compound  system  theory  remark  result
a-TiO₂ with a surface OH coverage of 4.1 per nm²  H2O adsorbed on a full inhibitor layer of (dimethylamino)trimethylsilane (bound by SiMe3(NMe2) + H* → SiC3H9* + C2H7N; 3.4 per nm²), 1.46 nm² surface unit cell  transition-state theory on r2SCAN+rVV10  this method missed its lab check on layers' densities and losses; one patch of a glass that a learned potential made  Arrhenius activation energy Ea,des for desorption of the intact molecule, T = 250 °C 0.36 eV; log10 of the frequency factor for molecular desorption in s⁻¹ at 250 °C 15.1; 150 °C rate constant for desorption as the intact molecule, as log10(k/s⁻¹) 10.8; 250 °C rate constant for desorption as the intact molecule, as log10(k/s⁻¹) 11.7; 350 °C rate constant for desorption as the intact molecule, as log10(k/s⁻¹) 12.2; 450 °C rate constant for desorption as the intact molecule, as log10(k/s⁻¹) 12.6
methylated a-SiO₂ (SiOCH model) with 2.8 Si-CH₃ and 1.4 OH per nm²  p-toluidine adsorbed, 1.45 nm² surface unit cell  transition-state theory on rev-vdW-DF2//r2SCAN+rVV10  not checked against measurements; one patch of a glass that a learned potential made; the slab may have a lower form  Arrhenius activation energy Ea,des for desorption of the intact molecule, T = 250 °C 0.89 eV; 150 °C rate constant for desorption as the intact molecule, as log10(k/s⁻¹) 7.7; 250 °C rate constant for desorption as the intact molecule, as log10(k/s⁻¹) 9.8; 350 °C rate constant for desorption as the intact molecule, as log10(k/s⁻¹) 11.1; 450 °C rate constant for desorption as the intact molecule, as log10(k/s⁻¹) 12.1
amorphous Si₃N₄ surface with 4.3 NH₂ nm⁻² and 4.3 NH nm⁻²  tricarbonyl(trimethylenemethane)ruthenium adsorbed, 1.16 nm² surface unit cell  transition-state theory on rev-vdW-DF2//r2SCAN+rVV10  not checked against measurements; one patch of a glass that a learned potential made; the slab has a lower form  Arrhenius activation energy Ea,des for desorption of the intact molecule, T = 250 °C 0.47 eV; 150 °C rate constant for desorption as the intact molecule, as log10(k/s⁻¹) 11.5; 250 °C rate constant for desorption as the intact molecule, as log10(k/s⁻¹) 12.6
clean W(110) surface  iodoethane adsorbed, 1.13 nm² surface unit cell  transition-state theory on optB88-vdW//r2SCAN+rVV10  not checked against measurements  Arrhenius activation energy Ea,des for desorption of the intact molecule, T = 250 °C 1.22 eV; 150 °C rate constant for desorption as the intact molecule, as log10(k/s⁻¹) 1.8; 250 °C rate constant for desorption as the intact molecule, as log10(k/s⁻¹) 4.6; 350 °C rate constant for desorption as the intact molecule, as log10(k/s⁻¹) 6.5; 450 °C rate constant for desorption as the intact molecule, as log10(k/s⁻¹) 7.8
amorphous HfO2 with 6.7 OH per nm²  tetrakis(dimethylamido)hafnium adsorbed on a full inhibitor layer of (dimethylamino)trimethylsilane (bound by SiMe3(NMe2) + H* → SiC3H9* + C2H7N; 2.5 per nm²), 1.19 nm² cell  transition-state theory on HSE06-D3(BJ)//r2SCAN+rVV10  not checked against measurements; one patch of a glass that a learned potential made; with estimated vibrations  Arrhenius activation energy Ea,des for desorption of the intact molecule, T = 250 °C 0.95 eV; 150 °C rate constant for desorption as the intact molecule, as log10(k/s⁻¹) 7.8; 250 °C rate constant for desorption as the intact molecule, as log10(k/s⁻¹) 10.0; 350 °C rate constant for desorption as the intact molecule, as log10(k/s⁻¹) 11.4
bare Ru(0001)  tricarbonyl(trimethylenemethane)ruthenium adsorbed on a full inhibitor layer of butanal (bound by butanal → C4H7O* + ½ H2; 3.8 per nm²), 1.57 nm² cell  transition-state theory on r2SCAN+rVV10  not checked against measurements; with estimated vibrations  Arrhenius activation energy Ea,des for desorption of the intact molecule, T = 250 °C 0.50 eV; log10 of the frequency factor for molecular desorption in s⁻¹ at 250 °C 17.6; 150 °C rate constant for desorption as the intact molecule, as log10(k/s⁻¹) 11.6; 250 °C rate constant for desorption as the intact molecule, as log10(k/s⁻¹) 12.8
a-Ta₂O₅ with a surface OH coverage of 4.7 per nm²  H2O adsorbed on a full inhibitor layer of acetic acid (bound by AcOH + OH* → C2H3O2* + H2O; 3.9 per nm²), 1.27 nm² surface unit cell  transition-state theory on rev-vdW-DF2//r2SCAN+rVV10  r2SCAN+rVV10 missed its lab check on layers' densities and losses; includes a rearrangement of the surface; one patch of a glass that a learned potential made; the reference surface relaxed to a lower form; the slab has a lower form  Arrhenius activation energy Ea,des for desorption of the intact molecule, T = 250 °C 0.95 eV; 150 °C rate constant for desorption as the intact molecule, as log10(k/s⁻¹) 6.0; 250 °C rate constant for desorption as the intact molecule, as log10(k/s⁻¹) 8.2; 350 °C rate constant for desorption as the intact molecule, as log10(k/s⁻¹) 9.7; 450 °C rate constant for desorption as the intact molecule, as log10(k/s⁻¹) 10.7
a-Al₂O₃ with a surface OH coverage of 7.2 per nm²  MoOCl4 adsorbed on a full inhibitor layer of bis(dimethylamino)dimethylsilane (bound by SiMe2(NMe2)2 + H* → SiC4H12N* + C2H7N; 1.8 per nm²), less one molecule per cell,, 1.11 nm² surface unit cell  transition-state theory on HSE06-D3(BJ)//r2SCAN+rVV10  not checked against measurements; one patch of a glass that a learned potential made; the slab has a lower form; with estimated vibrations  Arrhenius activation energy Ea,des for desorption of the intact molecule, T = 400 °C 1.29 eV; 250 °C rate constant for desorption as the intact molecule, as log10(k/s⁻¹) 5.2; 400 °C rate constant for desorption as the intact molecule, as log10(k/s⁻¹) 8.0; 550 °C rate constant for desorption as the intact molecule, as log10(k/s⁻¹) 9.7